First-principles data

r²SCAN+rVV10 predicts that Au on the Ga site (Au(Ga)) in GaSb (remark: this charge state isn't settled) has a Bader charge on Au for defect charge state q = 0 of -0.63 e.